Computed values

formula	symmetry	theory	result
CaCuAu4	C2/m	r2SCAN	magnitude of the Cu quadrupole coupling constant 8.87 MHz; highest-frequency Cu NQR line 4.44 MHz
HfCs2Cl8	C2/m, monoclinic	r2SCAN+rVV10	convex hull distance ΔE_hull 52 meV per atom; cohesive energy 3.66 eV per atom; ρ_calc 3.37 g/cm^3; DFT+SOC formation energy -1.960 eV per atom
Pd2GdGe	Pnma, orthorhombic	r2SCAN	average Bader volume of Gd 17.2 Å3; average Bader volume of Pd 20.1 Å3; average Bader volume of Ge 16.6 Å3
Zn2Cu4La3	C2/m, monoclinic	r2SCAN	orbital-resolved DOS at E_F for La 5d (eV⁻¹ per La atom) 1.12; orbital-resolved DOS at E_F for La 4f (eV⁻¹ per La atom) 0.13; orbital-resolved DOS at E_F for Cu 3d (eV⁻¹ per Cu atom) 0.068; orbital-resolved DOS at E_F for Zn 3d (eV⁻¹ per Zn atom) 0.008
MnCuF6	P-1, triclinic	r2SCAN+U	nearest-neighbour Mn–F distance 1.80 angstrom; nearest-neighbour Cu–F distance 1.90 angstrom
CdCeNa2Se4	P2/m, monoclinic	r2SCAN+rVV10	centroid of the occupied Se 4p PDOS (E_VBM = 0) -1.61 eV
Sn4Pt3IrCa2	P-4m2, tetragonal	r2SCAN	unscreened intraband plasma energy 4.31 eV; minimum principal-axis bare plasma energy ħω_p,min 3.09 eV; lowest-energy plasmon 13.28 eV; plasmonic quality factor −ε_1/ε_2 at 633 nm 0.49; fraction of incident sunlight absorbed by an opaque specimen 40 %; fraction of daylight transmitted by a 10-nm-thick film 34 %
Cs3Y3ThTe8	R-3m	r2SCAN+rVV10	EFG V_zz (Th) 3.58 ×10²¹ V/m²; EFG asymmetry parameter η at the Th site 0.00; magnitude of the Th quadrupole coupling constant 269 MHz; highest-frequency Th NQR line 80.7 MHz